Calculated properties

## α-cristobalite SiO₂(101) slab bearing 4.9 single silanols (≡Si-OH) per square nanometer of surface, band of the bend of OH bonded to Hf and Si (one mode per cell) at the reacting site after the step La-O-H* + HfCl4 → La-O-HfCl3* + HCl (earlier: LaCp3 binds at O-H and loses Cp as CpH, then H2O replaces the grafted group's Cp with OH, releasing CpH (twice)), computational cell 1.6 nm² in area
rev-vdW-DF2 results
remark: such values missed their lab check in r2SCAN+rVV10; the product may have lower forms
harmonic normal-mode frequency: 1056 1/cm